crystal	symmetry	case	method	remark	result
TaNbV2N4	No. 6	+1.5% uniaxial deformation along [100]	PBE	-	theoretical band gap 0.0 eV
Si2CGe	No. 8	(010) plane strained biaxially by +2%, remaining dimensions unchanged	PBE	doubtful: the k-mesh, or the interpolation on it, may be too coarse	density of states within about 0.2 eV of the Fermi level 0.140 states/eV per atom
SrMg2SnH8	No. 164	-	LDA	-	volume 15 Å³/atom
CuGaS2	No. 156	(10-10) biaxial strain, ε = -2%	LDA	doubtful: the average over energy may be far from the value at the Fermi level itself, and can even change the other way	density of states within about 0.2 eV of the Fermi level 0.152 states/eV per atom